Calculated properties

formula, space group, method, calculated band gap [eV]
SrBe2(PO4)2, "P-3, no. 147", DD-r2SCANH with spin-orbit coupling, 10.19
KCrCl3, "Pbam, no. 55", r2SCAN+U, 0.15